{"formula": "triclinic ordered In0.75Ga0.25Te(010) surface", "sg": "P-1, #2", "case": "d_slab = 7.0 Å", "xc": "DFT-r2SCAN", "remark": "doubtful", "electron work function [eV]": 4.54}
{"formula": "rhombohedral SnHfO3", "sg": "R-3, #148", "case": "two-dimensional (2D) nanosheet, 2-layer-thick film", "xc": "r2SCAN+rVV10", "average nearest-neighbor distance [Å]": 2.087, "z_max − z_min of the atomic positions [Å]": 11.24, "average spacing between adjacent layers [Å]": 6.830}
{"formula": "triclinic NbSeSBr2", "sg": "P-1, #2", "case": "two-dimensional (2D) nanosheet, 2-layer-thick film", "xc": "PBE+D3(BJ)", "average nearest-neighbor distance [Å]": 2.457, "z_max − z_min of the atomic positions [Å]": 10.99, "average spacing between adjacent layers [Å]": 6.607}
{"formula": "tetragonal TiNbN2(001) surface", "sg": "I41/amd, #141", "case": "d_slab = 4.3 Å", "xc": "optB86b-vdW", "electron work function [eV]": 3.18}
{"formula": "orthorhombic Sc2GaN3(010) surface", "sg": "Immm, #71", "case": "d_slab = 6.7 Å", "xc": "revPBE", "calculated E_g [eV]": 0.98}
{"formula": "PtFe3", "case": "slab cut parallel to the (111) plane, ≈8 Å thick, Pt → Ni substitution at the outermost Pt sites", "xc": "DFT-PBEsol", "net magnetization [Bohr magnetons per atom]": 2.14}
{"formula": "SnGe2O6", "sg": "C2/c", "xc": "revTPSS", "m_e* [m0]": 0.32}
{"formula": "quartz-type GeO2(0001) surface", "case": "d_slab = 5.6 Å", "xc": "HSE06@PBE", "EA [eV]": 5.42}